Calculated properties

r²SCAN gives an O atom (bonded to 1 Ga and 3 Zn; 2.80 Å from the defect) at an O vacancy holding one H (charge -1; as H on metal; the missing O was bonded to 2 In, 1 Ga and 1 Zn; nearest metals Zn at 1.7 Å, Ga at 1.7 Å, In at 2.0 Å, In at 2.3 Å and Zn at 3.2 Å) in InGaZnO4 quenched into the amorphous state at 3 K ps⁻¹ (remark: not checked against measurements; a learned potential made the glass; it may ionize in a larger cell; metals trap two of the electrons, and in HSE06 such forms are almost never as stable as charge +1; without the cell's charged background, about 0.2 eV higher per unit of positive charge; with the core hole its sign may differ) an initial-state O 1s core-level binding energy shift relative to the O average in the defect-free film of 0.15 eV and an O 1s binding energy shift without final-state effects, relative to the same atom in the absence of the defect of -0.03 eV.